Calculated properties

Compound, Theory, Calculated E_g^dir [eV], measured
wurtzite lithium chloride, TASK, 9.366, "LiCl (rock salt, Fm-3m): band gap 9.4 eV (mostly low-temperature values)"